Computed values

As2 In4 P1 Sb1 (Pmm2)
functional: PET-OMAD-S (machine-learned potential)
elastic Debye temperature: 224.9 K

rhombohedral perovskite cesium germanium chloride, under biaxial strain of +1.5% in the (0001) plane
functional: GW (G0W0 from LDA)
calculated smallest direct gap: 3.878 eV

Pb4SSeTe2 (R3m), +2% biaxial strain in the (0001) plane
functional: rVV10
calculated band gap: 0.20 eV

Na4PtPdC4 (P-3m1)
functional: GGA-PBEsol
mean electron effective mass: 0.17 m_e